Simulation summary

* hexagonal NaLi2Te3 (P-62m, hexagonal): DFT (LDA) E_f -0.71 eV per atom